Simulation summary

With LDA, we obtain for indium incorporated on the magnesium sublattice (site 3 of 3) in ordered MgSe₀.₄Te₀.₆ (C2/m) (1 out of 15) a calculated energy separation between the highest filled and lowest empty states of 0.000 eV. Calculations on the (10-10) surface of GaF3 (R-3c) (7.2 Å film) with PBEsol yield an average nearest-neighbour interatomic distance of 1.845 Å, a distance between the top and bottom atomic planes of the slab of 8.351 Å and a min. internuclear distance of 1.764 Å. With LDA, we obtain for a (001) slab of rutile titanium(IV) oxide (11.7 Å thick) an average nearest-neighbour interatomic distance of 1.802 Å, a distance between the top and bottom atomic planes of the slab of 10.39 Å and a min. internuclear distance of 1.762 Å. With PBEsol, we obtain for ordered Ta₀.₅Nb₀.₅Se₄ (P422) a unit-cell edge length a of 5.878 Å, a unit-cell edge length c of 6.355 Å, a calculated density of 6.850 g cm⁻³, an average nearest-neighbour interatomic distance of 2.556 Å and a min. internuclear distance of 2.529 Å. With PBEsol, we obtain for an ultrathin sheet of Ti₂WSe₃Te₃ an average nearest-neighbour interatomic distance of 2.582 Å, a z_max − z_min of the atomic positions of 3.412 Å, a unit-cell edge length a of 6.046 Å, an average distance between Ti and its 6 nearest neighbours of 2.658 Å and an average distance between W and its 6 nearest neighbours of 2.621 Å. With r²SCAN, we obtain for the (11-20) surface of Nb2CP (P63/mmc) (6.5 Å film) a N(E) within ~0.2 eV of EF of 0.509 states/eV per atom. With PET-OMat-S (machine-learned potential), we obtain for a (010) slab of iron diantimonide (Pnnm) (9.6 Å thick) a surface energy per unit area of 0.87 J/m^2. Calculations on the (100) surface of alpha-PbO2 (Pbcn) (10.1 Å film) with HSE06 yield a calculated Eg^dir of 1.015 eV.